Computed values

At the a model fitted to full electron-phonon transport (PBEsol, on bands fitted to HSE06's) level, BaS3 (P-421m) shows a peak directionally averaged thermoelectric power factor for electrons, predicted by a model fit to full matrix elements of 4.2 μW/(cm K²).

At the a model fitted to full electron-phonon transport (PBEsol, on bands fitted to HSE06's) level, AlGaN₂ (P3m1) shows a peak directionally averaged thermoelectric power factor for electrons, predicted by a model fit to full matrix elements of 19 μW/(cm K²).

At the a model fitted to full electron-phonon transport (PBEsol, on bands fitted to HSE06's) level, chalcopyrite-type LiPN₂ shows a peak directionally averaged thermoelectric power factor for electrons, predicted by a model fit to full matrix elements of 9.8 μW/(cm K²).

At the a model fitted to full electron-phonon transport (PBEsol, on bands fitted to HSE06's) level, AgBaSeF (P4/nmm) shows a peak directionally averaged thermoelectric power factor for electrons, predicted by a model fit to full matrix elements of 2.0 μW/(cm K²).

According to a model fitted to full electron-phonon transport (PBEsol, on bands fitted to HSE06's), BaZrN2 (P4/nmm) has a peak directionally averaged thermoelectric power factor for electrons, predicted by a model fit to full matrix elements of 7.2 μW/(cm K²).

At the a model fitted to full electron-phonon transport (PBEsol, on bands fitted to HSE06's) level, BeK₄As₂ (R3̄m) shows a peak directionally averaged thermoelectric power factor for electrons, predicted by a model fit to full matrix elements of 3.4 μW/(cm K²).

According to a model fitted to full electron-phonon transport (PBEsol, on bands fitted to HSE06's), ZnMgS₂ (P4̄m2) has a peak directionally averaged thermoelectric power factor for electrons, predicted by a model fit to full matrix elements of 3.7 μW/(cm K²).

At the a model fitted to full electron-phonon transport (PBEsol, on bands fitted to HSE06's) level, chalcopyrite AgGaS2 (I-42d) shows a peak directionally averaged thermoelectric power factor for electrons, predicted by a model fit to full matrix elements of 5.4 μW/(cm K²).

At the a model fitted to full electron-phonon transport (PBEsol, on bands fitted to HSE06's) level, CaGe₄O₉ (C2) shows a peak directionally averaged thermoelectric power factor for electrons, predicted by a model fit to full matrix elements of 2.1 μW/(cm K²).

At the a model fitted to full electron-phonon transport (PBEsol, on bands fitted to HSE06's, with spin-orbit coupling) level, ZnSiAsP (I2₁2₁2₁) shows a peak directionally averaged thermoelectric power factor for electrons, predicted by a model fit to full matrix elements of 21 μW/(cm K²).

At the a model fitted to full electron-phonon transport (PBEsol, on bands fitted to HSE06's) level, chalcopyrite AlAgSe₂ shows a peak directionally averaged thermoelectric power factor for electrons, predicted by a model fit to full matrix elements of 6.3 μW/(cm K²).

According to a model fitted to full electron-phonon transport (PBEsol, on bands fitted to HSE06's, with spin-orbit coupling), AlZnSbTe (R3m) has a peak directionally averaged thermoelectric power factor for electrons, predicted by a model fit to full matrix elements of 12 μW/(cm K²).

According to a model fitted to full electron-phonon transport (PBEsol, on bands fitted to HSE06's), AlMg₂CuSe₄ (I4̄) (carriers: electrons) has a peak directionally averaged thermoelectric power factor for electrons, predicted by a model fit to full matrix elements of 5.5 μW/(cm K²).

At the a model fitted to full electron-phonon transport (PBEsol, on bands fitted to HSE06's) level, Hg₂CuBS₄ (I4̄) shows a peak directionally averaged thermoelectric power factor for electrons, predicted by a model fit to full matrix elements of 7.5 μW/(cm K²).

At the a model fitted to full electron-phonon transport (PBEsol, on bands fitted to HSE06's) level, HgBaO₂ (R3̄m) (remark: not converged) shows a peak directionally averaged thermoelectric power factor for electrons, predicted by a model fit to full matrix elements of 6.1 μW/(cm K²).

According to a model fitted to full electron-phonon transport (PBEsol, on bands fitted to HSE06's), ErRb₅O₄ (Pmmn) has a peak directionally averaged thermoelectric power factor for electrons, predicted by a model fit to full matrix elements of 1.4 μW/(cm K²).

According to a model fitted to full electron-phonon transport (PBEsol, on bands fitted to HSE06's, with spin-orbit coupling), InCd₂NaTe₄ (I4̄2m) has a peak directionally averaged thermoelectric power factor for electrons, predicted by a model fit to full matrix elements of 7.0 μW/(cm K²).

According to a model fitted to full electron-phonon transport (PBEsol, on bands fitted to HSE06's), CuNa₂P (Cmcm) has a peak directionally averaged thermoelectric power factor for electrons, predicted by a model fit to full matrix elements of 7.1 μW/(cm K²).

At the a model fitted to full electron-phonon transport (PBEsol, on bands fitted to HSE06's) level, SnGeO₄ (Cmmm) shows a peak directionally averaged thermoelectric power factor for electrons, predicted by a model fit to full matrix elements of 4.9 μW/(cm K²).

According to a model fitted to full electron-phonon transport (PBEsol, on bands fitted to HSE06's, with spin-orbit coupling), 1T-PtS₂ has a peak directionally averaged thermoelectric power factor for electrons, predicted by a model fit to full matrix elements of 52 μW/(cm K²).

At the a model fitted to full electron-phonon transport (PBEsol, on bands fitted to HSE06's) level, CeBaN₂ (P6₃/mmc) shows a peak directionally averaged thermoelectric power factor for electrons, predicted by a model fit to full matrix elements of 12 μW/(cm K²).

According to a model fitted to full electron-phonon transport (PBEsol, on bands fitted to HSE06's), Sr3CaO4 (Cmmm) (carriers: electrons) has a peak directionally averaged thermoelectric power factor for electrons, predicted by a model fit to full matrix elements of 5.1 μW/(cm K²).

At the a model fitted to full electron-phonon transport (PBEsol, on bands fitted to HSE06's) level, 1T-GeS2 (P-3m1) shows a peak directionally averaged thermoelectric power factor for electrons, predicted by a model fit to full matrix elements of 16 μW/(cm K²).

According to a model fitted to full electron-phonon transport (PBEsol, on bands fitted to HSE06's), Ca2PI (R-3m) (remark: not converged) has a peak directionally averaged thermoelectric power factor for electrons, predicted by a model fit to full matrix elements of 9.0 μW/(cm K²).